Computed values

Pb atom dissolved interstitially in amorphous SiO₂, mean over cells' lowest sites; DFT (r2SCAN) (remark: not checked against measurements; a learned potential made the glass); (2+/1+) defect level above the top of the valence band: 2.60 eV; (1+/0) defect level above the top of the valence band: 4.02 eV